Simulation summary

a-SiO2 slab with 4.1 surface OH per nm², H2O adsorbed on a full inhibitor layer of pivalic acid (bound by tBuCOOH + OH* → C5H9O2* + H2O; 2.8 per nm²), 1.45 nm² of surface per supercell by HSE06-D3(BJ)//r2SCAN+rVV10 (remark: r2SCAN+rVV10 missed its lab check on layers' densities and losses; one patch of a glass that a learned potential made; the slab has a lower form) => molecular adsorption energy (negative if bound) -0.46 eV
Ru(0001), with a full layer of H in fcc hollows, Br atom (bonded to 3 Ru of the surface) of reacted Br2 (split into 2 × Br (on Ru)), coverage 0.99 per nm² by r2SCAN on r2SCAN+rVV10 geometries (remark: other products may be lower) => Bader charge of Br (ground state) -0.25 e, Bader charge of Br (with the core hole, counting its charge) 0.09 e, adsorbate's gain of Bader electrons with the core hole (which overstates the charge transfer) 0.70
amorphous InGaZnO4 (cooled at 3 K/ps), Zn atom (bonded to 5 O; to 4 O without the defect; 2.59 Å from the defect) at interstitial H (charge -1; as a hydroxyl; nearest metals Ga at 2.4 Å, Zn at 2.6 Å, Ga at 2.6 Å, In at 2.7 Å and In at 2.9 Å) by DFT-r2SCAN (remark: such values missed their lab check; a learned potential made the glass; metals trap two of the electrons, and in HSE06 such forms are almost never as stable as charge +1; includes a lasting rearrangement of the glass) => quadrupole coupling C_Q of ⁶⁷Zn 25.1 MHz, field-gradient asymmetry η 0.48
dissociation of MoO((CH3)3CN)* into Mo((CH3)3CN)* and O* on the Mo(321) surface by harmonic transition-state theory on rev-vdW-DF2 (remark: this method missed its lab check on barriers) => log10 of the forward rate constant in s⁻¹ (200 °C) 3.3, log10 of the forward rate constant in s⁻¹ (300 °C) 5.0, log10 of the forward rate constant in s⁻¹ (400 °C) 6.3, log10 of the backward rate constant in s⁻¹ (300 °C, per site at unit coverages) 5.8
Si (silicon), Zn_{Si}-As_{Si} pair, charge 0, spin 1/2, about Cs symmetry, nucleus: Si with 4 Si at 2.35 to 2.36 Å, 3.81 Å from the atom with the most spin, mean of 2 alike, the lower in isotropic coupling's size of 2 such by DFT-HSE06 => net spin on the atom (in its Voronoi cell) 0.016 electrons, net s spin on the atom (in its PAW sphere) 0.001 electrons, net p spin on the atom (in its PAW sphere) 0.007 electrons
SiMeCl3 adsorbed on bare TiN(100), coverage 0.86 per nm², reacted: split into SiCH3Cl2 (on Ti) and Cl (on Ti), 1 Si-Cl bond opened by r2SCAN+rVV10 (remark: this method missed its lab check; other products may be lower) => reactive adsorption energy from the gas (negative if exothermic) -2.44 eV
initially unmodified, bare monoclinic HfO2(-111) in which 6.9 O per square nanometre have each given way to 2 Br, reaction O(surface) + Br2(g) → 2 Br(surface) + 1/2 O2(g), periodic surface cell, 1.31 nm² in area by HSE06//r2SCAN+rVV10 (remark: not checked against measurements; a rebuilt layer, which a real surface needn't reach) => mean reaction energy (from zero up to this coverage) 1.14 eV
Al-decorated Σ9 (221)[1-10] symmetric tilt grain boundary in fcc Rh, substituted for Rh, areal solute concentration 4.62 atoms/nm² by LAK + Landauer transport (remark: the same calculation in r2SCAN missed its lab check on pure metals' clean boundaries; may not be converged) => specific resistance added to the clean boundary's 0.269 fΩ m², specific resistance 0.665 fΩ m², mean electron reflection probability 60.2 %, Landauer conductance per area 0.9051 ×10¹⁵ S/m²